| Formula | Space group | Method | Remark | Hole mass (harmonic mean over directions) [m_e] |
|---|---|---|---|---|
| Na₅LiCl₃Br₃ | P1, No. 1 | r2SCAN+rVV10 | doubtful | 2.377 |